DFT results

missing O atom with N added, near the boundary of amorphous Al2O3 on amorphous InGa3Zn2O8, a-Al2O3 side of interface 1, d = 5.2 Å by HISS (remark: one site in one model; a lower structure may be missing; the defect moves or rebonds away from this site; includes a wider rearrangement of the stack; not checked against measurements) -> binding energy (positive if bound) relative to a free N atom (Fermi level at the VBM of amorphous InGa3Zn2O8) 8.80 eV, binding energy (positive if bound) relative to a free N atom (Fermi level at mid-gap of amorphous InGa3Zn2O8) 3.08 eV